compound  space group  system  method  result
I5Nb  P-1  at 6 GPa  r2SCAN+D3(BJ)  first-shell Nb bond distance (max.) 2.856 Å; relative volume change -19.61 %
CuMo4Ti5  P4/mmm  -  EAM (force field)  atomic volume 16.1 Å³ per atom